Calculated properties

Compound	Symmetry	System	experiment	Theory	Computed band gap E_g [eV]
GaIn₂Sb₃	I4̄m2	-	-	DFT (r2SCAN)	0.0
Bi2AlRuO6	R3	1 + 1 superlattice	-	hybrid DFT (HSE06)	0.0
BiLiO₃	R3̄c	-	BiLiO3 (Pccn): optical gap 1.7 eV (diffuse reflectance)	HSE06@PBE	1.5
GeC₃	P4̄m2	-	-	PBEsol+D3	1.2
InTlK₂O₂Se₂	Pmm2	m/n superlattice, m = 2, n = 2	-	PBE+D3	0.0
VS₂	-	ultrathin sheet	-	rSCAN	0.5
chalcopyrite AlAgS₂	-	-	band gap 3.13 eV (chalcopyrite)	hybrid DFT (HSE06)	3.1
GaS	-	sheet, two layers, turned 180°, S over S	-	DFT-PBE	2.2
Nb₂TiHfC₂N₂	P3m1	m/n superlattice, m = 1, n = 1	-	DFT-PBEsol	0.0
Ti₂SrBaO₆	Pmma	m/n superlattice, m = 2, n = 2	Ba0.5Sr0.5TiO3 (alloy, Pm-3m): optical gap 3.2 eV (film, spin-coated at 8000 rpm on Si(100), annealed 850 C, reflectance Tauc plot)	HSE03	3.0
Sn₂WZrSe₄S₄	C2/m	m/n superlattice, m = 1, n = 1	-	MS2	0.0
Ta₃CN₂	P6̄m2	-	-	DFT (LDA)	0.0